Computed values

the solution reaction HF + V(O)(OH)$_2$(OV(O)(OH)$_2$) → V(O)F(OH)$_2$ + V(O)(OH)$_3$ (solvent: water) (non-ionized species at 1 mol·L⁻¹ in pure water, solvent not modeled explicitly) was studied in ωB97M-V/C-PCM//B3LYP-D4 (remark: checked against only a few measurements), where its Gibbs free energy of reaction at 25 °C equals -19.0 kJ/mol.